{"formula": "MoNi5", "sg": "Cmmm", "case": "Pd substituting for Ni (site 3 of 3), 1 in 30", "xc": "r²SCAN+rVV10", "remark": "doubtful: it includes the strain energy of another functional's geometry", "substitution energy [eV]": 0.1}
{"formula": "TaV2Ga", "sg": "P4/mmm, No. 123", "case": "Pb-on-Ga substitution, 1 out of 8", "xc": "optPBE-vdW", "remark": "doubtful: it includes the strain energy of another functional's geometry", "substitution energy [eV]": 1.8}
{"formula": "B1 NpTe", "case": "Br-on-Te substitution, 1 out of 16", "xc": "DFT (r2SCAN)", "remark": "doubtful: it includes the strain energy of another functional's geometry", "substitution energy [eV]": -0.4}
{"formula": "AgBC4N4", "sg": "P-43m, No. 215", "case": "Te-on-B substitution, 1 out of 4", "xc": "DFT (r2SCAN)", "remark": "doubtful: the cell isn't fully relaxed", "substitution energy [eV]": 5.9}
{"formula": "Mg3Sn2ZnO6", "sg": "Pm", "case": "Sb substituting for Sn (site 1 of 2), 1 in 4", "xc": "PET-OMAD-S+D3(BJ) (machine-learned potential)", "remark": "doubtful: the cell isn't fully relaxed", "substitution energy [eV]": 1.5}
{"formula": "Cu2ZnI4", "sg": "I-42m", "case": "Ca substituting for Cu, 1 in 10", "xc": "DFT-PBEsol", "remark": "doubtful", "substitution energy [eV]": -1.3}
{"formula": "MgLa2Sn9", "sg": "P4/mmm, No. 123", "case": "Pb-on-Sn substitution (site 3 of 4), 1 out of 18", "xc": "r²SCAN+D3(BJ)", "remark": "doubtful: it includes the strain energy of another functional's geometry", "substitution energy [eV]": 0.1}
{"formula": "SnSb3", "sg": "R-3m, No. 166", "case": "Pb-on-Sb substitution, 1 out of 24", "xc": "hybrid DFT (HSE06)", "substitution energy [eV]": 0.4}
{"formula": "famatinite (Cu3SbS4)", "case": "Hf-on-Sb substitution, 1 out of 4", "xc": "DFT (r2SCAN)", "substitution energy [eV]": -3.9}
{"formula": "SiSe2", "sg": "P21/c", "case": "Ir substituting for Si (site 2 of 2), 1 in 8", "xc": "HSE06+D3(BJ)", "remark": "doubtful: this method may have relaxed the cell to another structure than the given one", "substitution energy [eV]": 2.5}
{"formula": "NbS", "sg": "P-3m1, No. 164", "case": "Sn-on-Nb substitution, 1 out of 18", "xc": "hybrid DFT (HSE06)", "remark": "doubtful: it includes the strain energy of another functional's geometry", "substitution energy [eV]": 3.5}
{"formula": "B20 PdAl", "case": "Zr-on-Pd substitution, 1 out of 16", "xc": "DFT-PBEsol", "remark": "doubtful", "substitution energy [eV]": 2.4}
{"formula": "ScAgZrSe4", "sg": "Imma, No. 74", "case": "Al-on-Sc substitution, 1 out of 4", "xc": "r²SCAN+SOC", "remark": "doubtful: it includes the strain energy of another functional's geometry", "substitution energy [eV]": 2.9}
{"formula": "SbP5", "sg": "Cm, No. 8", "case": "As-on-P substitution (site 2 of 5), 1 out of 30", "xc": "HSE06+D3(BJ)", "remark": "doubtful: it includes the strain energy of another functional's geometry", "substitution energy [eV]": 0.1}
{"formula": "HfGeO4", "sg": "C2/c, No. 15", "case": "Bi-on-Hf substitution, 1 out of 4", "xc": "DFT (LDA)", "remark": "doubtful: it includes the strain energy of another functional's geometry", "substitution energy [eV]": 8.6}
{"formula": "AgAl", "sg": "Fmm2, No. 42", "case": "Pb-on-Ag substitution (site 2 of 4), 1 out of 12", "xc": "PET-OMAD-S (machine-learned potential)", "substitution energy [eV]": 1.5}
{"formula": "Sr2HFCl2", "sg": "P-4m2, No. 115", "case": "Br-on-Cl substitution, 1 out of 16", "xc": "hybrid DFT (HSE06)", "substitution energy [eV]": 0.5}
{"formula": "PdAsS", "sg": "P213, No. 198", "case": "P-on-S substitution, 1 out of 8", "xc": "DFT (r2SCAN)", "substitution energy [eV]": 0.3}
{"formula": "Ta3Nb4", "sg": "I4/mmm, No. 139", "case": "W-on-Ta substitution (site 1 of 2), 1 out of 15", "xc": "BEEF-vdW", "substitution energy [eV]": -0.1}
{"formula": "ZrGeSSe3", "sg": "Cmc21, No. 36", "case": "Y-on-Zr substitution, 1 out of 6", "xc": "r²SCAN+rVV10", "substitution energy [eV]": 0.1}
{"formula": "2H-NbS2", "sg": "P63/mmc", "case": "Rh substituting for Nb, 1 in 8", "xc": "r²SCAN+D3(BJ)", "remark": "doubtful: it includes the strain energy of another functional's geometry", "substitution energy [eV]": 1.8}
{"formula": "Ba5Au2Ga", "sg": "Fmmm", "case": "Cu substituting for Au, 1 in 8", "xc": "vdW-DF-C09", "remark": "doubtful: it includes the strain energy of another functional's geometry", "substitution energy [eV]": 1.6}
{"formula": "wurtz-kesterite Li2ZnSnSe4", "case": "S-on-Se substitution (site 2 of 4), 1 out of 16", "xc": "hybrid DFT (HSE06)", "substitution energy [eV]": -0.1}
{"formula": "Zn6SSe5", "sg": "Pmm2, No. 25", "case": "Fe-on-Zn substitution (site 3 of 4), 1 out of 24", "xc": "hybrid DFT (HSE06)", "substitution energy [eV]": 0.4}
{"formula": "ZnMn2Te4", "sg": "I41/amd, No. 141", "case": "Ga-on-Zn substitution, 1 out of 4", "xc": "hybrid DFT (HSE06)", "substitution energy [eV]": -0.1}
{"formula": "Zr4ZnInC2", "sg": "P-6m2, No. 187", "case": "Cd-on-Zn substitution, 1 out of 4", "xc": "DFT-PBEsol", "substitution energy [eV]": -0.1}
{"formula": "Ba5In2Sn", "sg": "Fmmm", "case": "Sb substituting for Sn, 1 in 4", "xc": "DFT-PBEsol", "substitution energy [eV]": -1.0}
{"formula": "Cs2Cd2AsBi", "sg": "P4mm, No. 99", "case": "Ga-on-Cd substitution, 1 out of 8", "xc": "MACE-MPA-0 (machine-learned potential)", "substitution energy [eV]": 0.1}
{"formula": "In3AlAs3Sb", "sg": "Pmm2, No. 25", "case": "P-on-Sb substitution, 1 out of 4", "xc": "r²SCAN+SOC", "remark": "doubtful: it includes the strain energy of another functional's geometry", "substitution energy [eV]": -0.5}
{"formula": "Hf5S8", "sg": "R-3m, No. 166", "case": "N-on-S substitution (3-fold site), 1 out of 16", "xc": "DFT-PBEsol", "substitution energy [eV]": 0.3}
{"formula": "cubic Laves phase TaCr2", "case": "Ir-on-Cr substitution, 1 out of 16", "xc": "r²SCAN-L", "remark": "doubtful: it includes the strain energy of another functional's geometry", "substitution energy [eV]": -0.6}
{"formula": "Ta4WTe10", "sg": "Cm", "case": "Br substituting for Te (site 5 of 10), 1 in 30", "xc": "rVV10", "substitution energy [eV]": -1.0}